Simulation summary

With r²SCAN+U, we obtain for NiTiMoO$_{6}$ (space group P$\bar{4}$2$_{1}$m) a formation energy of -2.22 eV/atom.

With r2SCAN, we obtain for NaCaCuCl$_{4}$ (space group P4$_{1}$22) a formation energy of -1.90 eV/atom.